DFT results

Compound, Symmetry, Case, Theory, Remark, E_form [eV]
Ga8P2As3Sb3, Pm, "neutral As-on-Ga antisite (site 6 of 8), 32-atom cell, from the pure elements", r2SCAN+SOC, doubtful: it includes the strain energy of another functional's geometry, 2.07